compound & case & theory & remark & ΔE$_{rxn}$ per molecule (vs uncoated surface + gas, negative if favourable) [eV] \\
\hline
(111) face of bare copper & ordered monolayer of the phosphonic acid C6H7O3P (R-PO(OH)2 → RPO3* + H2, R = phenyl), areal density 5.21 nm⁻², 2-molecule supercell & optB88-vdW on rev-vdW-DF2 geometries & not checked against measurements; includes a rearrangement of the surface; without spin, though the layer may be magnetic & -0.53 \\